alpha-aluminium oxide [R-3c], complex formed by a substitutional Ca impurity at the Al site and a substitutional Ca impurity at the Al site (CaAl–CaAl)
functional: PBE0
(0/−) defect level above the top of the valence band: 1.88 eV
(−/2−) defect level above the top of the valence band: 2.22 eV